Formula & Symmetry & Case & Method & Remark & Result \\
\hline
MgSc3FeCo & I4/mmm & - & HSE06 & doubtful: the cells may be in different spin or electronic states, so their differences needn't come from the stated change & N(E) within ~0.4 eV of EF 0.198 states/eV per atom; highest zone-center phonon frequency of the computed cell 334.4 cm-1 \\
ordered ScNi₄Al₀.₅In₀.₅ & Immm & - & HSE06 & - & N(E) within ~0.4 eV of EF 0.440 states/eV per atom; shear modulus (VRH average) 62.09 GPa; Hill Young's modulus EH 162.9 GPa; highest zone-center phonon frequency of the computed cell 453.7 cm-1; VRH Poisson's ratio 0.312; longitudinal sound speed in the polycrystalline material 5.670 km/s \\
RuCo₂NiSi₈ & P4/mmm & (001) biaxial strain, ε = +3% & mBEEF & - & N(E) within ~0.4 eV of EF 0.364 states/eV per atom \\
Cr2RuIr5 & I4/mmm & - & TASK & doubtful & N(E) within ~0.4 eV of EF 0.736 states/eV per atom; spin polarisation in the vicinity of the Fermi level 19.06 %; largest atomic spin magnetic moment 3.061 μB \\
Y₂HfZn₃ & C2/m & - & r2SCAN & - & N(E) within ~0.4 eV of EF 0.794 states/eV per atom; highest zone-center phonon frequency of the computed cell 191.2 cm-1 \\
Ga₂AlN₂As & P3m1 & keeping the Ga₂AlN₂P lattice & r2SCAN & - & N(E) within ~0.4 eV of EF 0.097 states/eV per atom \\
Ba₃Fe₂PbO₉ & P3̄m1 & - & mBEEF & not the ground state & N(E) within ~0.4 eV of EF 0.125 states/eV per atom; spin polarisation in the vicinity of the Fermi level 60.23 %; largest atomic spin magnetic moment 3.450 μB \\
Co₃Nb₂O₈ & P1̄ & - & PBEsol & doubtful: two programs disagree under PBEsol & N(E) within ~0.4 eV of EF 0.525 states/eV per atom \\